DFT results

Ag5GaAl2 (space group Pbam, No. 55) was studied in DFT (r2SCAN), where its interband contribution to ε2 at 0.5 eV equals 82, its interband contribution to ε2 at 0.75 eV equals 53, its interband contribution to ε2 at 1 eV equals 36, its interband contribution to ε2 at 1.25 eV equals 27, its interband contribution to ε2 at 1.5 eV equals 21 and its interband contribution to ε2 at 2 eV equals 16.

Sc2Ni3Zn (space group P63/mmc, No. 194) was studied in DFT (r2SCAN), where its mean Sc Bader volume equals 11.1 Å^3, its mean Ni Bader volume equals 15.9 Å^3 and its mean Zn Bader volume equals 14.7 Å^3.

Within r2SCAN+rVV10, Pb2CdUS6 (space group R3, No. 146) is found to have an electron occupation of the 6s subshell per lead atom of 1.9, a normalized first moment of the occupied Pb 6s projected density of states about the VBM of -6.33 eV, an electron occupation of the 6p subshell per lead atom of 1.4, an electron occupation of the 4d subshell per cadmium atom of 10, a normalized first moment of the occupied Cd 4d projected density of states about the VBM of -7.76 eV and an electron occupation of the 6d subshell per uranium atom of 2.9.

SrCu4Au8 (space group I4/mmm, No. 139) was studied in DFT (r2SCAN), where its nearest-neighbour bond length d(Cu–Au) equals 2.65 Å, its minimum Cu–Cu interatomic distance equals 2.65 Å and its nearest-neighbour bond length d(Sr–Au) equals 3.12 Å.